crystal, symmetry, system, theory, remark, isotropic ¹⁷⁷Hf hyperfine coupling a [MHz], axial ¹⁷⁷Hf hyperfine coupling b (A∥ = a + 2b) [MHz]
ordered Hf0.5Zr0.5O2, Pc, "W–La defect pair (WHf–LaHf), polar orthorhombic phase, Hf and Zr in alternate (001) planes, charge -2, spin 3/2, about C1 symmetry, nucleus: Hf with 7 O at 2.03 to 2.28 Å, 3.78 Å from the atom with the most spin", DD-PBE0 on HSE06 geometries, hardly checked against measurements for such a metal; the isotropic part lacks core polarization, 1.83, -0.13
o-HfO2, Pca2_1, "vacancy–Si defect pair (VO–SiHf), charge -3, spin 1/2, on the O site with 3 Hf at a mean 2.10 Å, about C1 symmetry, nucleus: Hf with 6 O at 2.08 to 2.76 Å and 1 Si at 2.59 Å, 2.59 Å from the atom with the most spin", PBEsol on HSE06 geometries, "hardly checked against measurements for such a metal; the electron may be partly the host's own; the orbital term is left out, and may be large; the isotropic part lacks core polarization", -21.6, -5.51